DFT results

According to PBEsol, a rhombohedral Ir2La3(0001) slab (space group R-3) has a γ_surf of 0.95 J m-2.
According to r2SCAN+rVV10, a rhombohedral magnesium hafnate(11-26) slab (space group R3c) has a γ_surf of 2.10 J m-2.
According to r²SCAN, a trigonal Ti3HfC2(0001) slab (space group P-3m1) has a γ_surf of 1.87 J m-2.
At the r2SCAN+rVV10 level, a monoclinic AsS2(11-5) slab (space group C2/m) (remark: perhaps lowered by a distortion) shows a γ_surf of 0.31 J m-2.
According to r²SCAN, a monoclinic NbTa5C4(001) slab (space group C2/m) has a γ_surf of 3.08 J m-2.
At the r²SCAN level, the (10-14) surface of PbZnIn2O6 (space group R3) shows a γ_surf of 1.14 J m-2.
According to r²SCAN, a triclinic W19La2O57(010) slab (space group P-1) has a γ_surf of 1.07 J m-2.
At the LDA level, the (103) surface of Pt5Be4Cd (space group P4/mmm) shows a γ_surf of 2.13 J m-2.
At the RPBE level, the (210) surface of AuIn (space group Pnma) shows a γ_surf of 0.32 J m-2.
According to r²SCAN, a hexagonal GaLuO3(21-30) slab (space group P63/mmc) has a γ_surf of 1.27 J m-2.
According to r2SCAN+rVV10, a triclinic Au3AlN20O56(001) slab (space group P-1) has a γ_surf of 0.24 J m-2.
At the r²SCAN level, a tetragonal AlCu3Pt4(116) slab (space group I4/mmm) shows a γ_surf of 1.83 J m-2.
At the r2SCAN+rVV10 level, the (100) surface of CrPSe3 (space group C2/m) shows a γ_surf of 0.17 J m-2.
According to r²SCAN, a hexagonal Cu2Si(11-21) slab (space group P-62m) has a γ_surf of 0.86 J m-2.
According to r²SCAN, an orthorhombic ZnRuTm(001) slab (space group Imma) has a γ_surf of 1.60 J m-2.
At the r²SCAN level, the (111) surface of Cu2InS3 (space group Fdd2) shows a γ_surf of 0.52 J m-2.
According to r²SCAN, a triclinic Be8Cd15AgO24(-131) slab (space group P1) (remark: may be polar) has a γ_surf of 0.95 J m-2.
According to r²SCAN, an orthorhombic Cd3O2S(110) slab (space group Cmc21) has a γ_surf of 0.65 J m-2.
According to r2SCAN+rVV10, the (100) surface of TiAuAl2 (space group P4/mmm) has a γ_surf of 2.05 J m-2.
At the r²SCAN level, a tetragonal TiScAs(001) slab (space group P4/nmm) shows a γ_surf of 1.17 J m-2.
According to r²SCAN, the (102) surface of CaMg8Hg15Cd8S32 (space group I-4) has a γ_surf of 0.41 J m-2.
According to PBEsol, the (0001) surface of TmCuPb (space group P63mc) has a γ_surf of 1.43 J m-2.
According to r2SCAN+rVV10, a tetragonal HgNa2SiTe4(132) slab (space group I-4) (remark: perhaps lowered by a distortion) has a γ_surf of 0.30 J m-2.
At the r²SCAN level, a tetragonal Ga3Ta5(112) slab (space group I4/mcm) shows a γ_surf of 2.49 J m-2.